First-principles data

rev-vdW-DF2 run on solid In(dmap)2(Me), molecular crystal, space group P-1, 2 formula units per primitive cell, hypothetical packing copied from the Ga analogue finished: mean In-O bond length = 2.102 Å, mean In-C bond length = 2.163 Å, mean In-N bond length = 2.400 Å, shortest intermolecular O-H contact = 2.24 Å, shortest intermolecular C-H contact = 2.82 Å, shortest intermolecular H-H contact = 2.31 Å
rev-vdW-DF2 run on solid In2(CH2SiMe3)4(OiPr)2 (CH2SiMe3 has SMILES C[Si](C)(C)[CH2-]), molecular solid, P-1, 2 f.u. per primitive cell finished: mean In-O bond length = 2.200 Å, mean In-C bond length = 2.180 Å, shortest intermolecular C-C contact = 3.38 Å, shortest intermolecular C-H contact = 2.81 Å, shortest intermolecular H-H contact = 2.29 Å
r2SCAN meta-GGA run on amorphous In-Sc oxide (In:Sc = 5:1) (remark: a learned potential made the glass; not checked against measurements) finished: mean In-O bond length = 2.192 Å, mean Sc-O bond length = 2.135 Å, mean coordination number of In = 5.66, mean coordination number of Sc = 5.75, mean coordination number of O = 3.78
rev-vdW-DF2 run on solid In2(dmap)2(Me)4, molecular crystal in P21/c with Z = 4 in the primitive cell, ordered approximant of a disordered structure finished: mean In-O bond length = 2.234 Å, mean In-C bond length = 2.180 Å, mean In-N bond length = 2.593 Å, shortest intermolecular C-H contact = 2.66 Å, shortest intermolecular H-H contact = 2.13 Å, shortest intermolecular C-C contact = 3.69 Å
r2SCAN meta-GGA run on amorphous In-Sn oxide (In:Sn = 9:1) (remark: a learned potential made the glass; not checked against measurements) finished: mean In-O bond length = 2.195 Å, mean Sn-O bond length = 2.083 Å, mean coordination number of In = 5.67, mean coordination number of Sn = 5.86, mean coordination number of O = 3.67